r2SCAN meta-GGA run on CsKNbVN4 (F-43m), 1 + 1 superlattice finished: effective mass of electrons = 0.34 m₀
HSE06 hybrid DFT run on M-type LuTaO4 (C2/c) finished: effective mass of electrons = 1.43 m₀